Calculated properties

compound, space group, case, method, remark, theoretical bandgap energy [eV], measured
sphalerite (ZnS), -, (001) plane strained biaxially by +0.8%, PBEsol0, -, 3.69, "unstrained ZnS (sphalerite, F-43m): band gap = 3.54 eV (298 K)"
Sr₂TiRuO₆, P4/mmm, (001) plane strained biaxially by -0.75%, DFT-PBE, -, 0.00, -
AuInI4, C2/m, at 3 GPa, rSCAN, doubtful: so small a gap may close between the k-points, 0.10, -
Si₂CN₄, Aea2, (001) plane strained biaxially by +2.4%, SCAN, -, 4.86, -